Calculations on the etch step (*N)SiF3 + HF(g) → *NH + SiF4(g) (HF breaking the last Si-N back bond; once the site has reacted with 2 HF; the site also has a dative bond to *NH2) on NH₂/NH-terminated a-Si₃N₄ (4.3 NH₂ nm⁻², 4.3 NH nm⁻²) (at the Si that starts bonded to F at 1.61, F at 1.61, F at 1.63, N at 1.73 and N at 2.15 Å, whose 1.73 Å bond breaks, 1.16 nm² cell) with r2SCAN+rVV10 (remark: one patch of a glass that a learned potential made; one site of one small amorphous model; the surface is metastable, as it has a lower form) yield an E_HOMO (slab, before reaction, vs. vacuum) of -4.94 eV and a lowest unoccupied level of the slab relative to the vacuum level before reaction of -0.98 eV. Calculations on the etch step (*O)SiF3 + CF2(g) → SiF3-CF2-*O (CF2 inserting into the Si-O back bond; once the site has reacted with 1 HF) on α-quartz SiO₂(0001) with a surface F density of 9.7 nm⁻² (1.44 nm² cell) with r2SCAN+rVV10 (remark: one edge is a state of the slab's back) yield an E_HOMO (slab, before reaction, vs. vacuum) of -9.24 eV and a lowest unoccupied level of the slab relative to the vacuum level before reaction of -2.67 eV. Calculations on the reaction O-H* + SiCl4 → O-SiCl3* + HCl (first ligand exchange) on OH/H-terminated Si(100)-(2×1) (one of each per dimer, all OH on the same side of the dimer row) (1.18 nm² cell) with r2SCAN+rVV10 (remark: its k-points omit Γ, so the gap may be too wide) yield a pre-reaction HOMO level of the slab relative to E_vac of -4.94 eV, a slab LUMO energy relative to vacuum before the reaction step of -3.39 eV and a post-reaction HOMO level of the slab relative to E_vac (any gaseous by-product removed) of -5.14 eV. Calculations on hydroxylated monoclinic HfO₂(001) with a bridging OH coverage of 7.6 per nm², in which 5.7 OH per nm² have been replaced by Cl (1.05 nm² cell) with r2SCAN+rVV10 yield a valence band edge of the slab, referenced to the vacuum level of -7.78 eV and a vacuum-aligned CBM energy of the slab of -3.74 eV.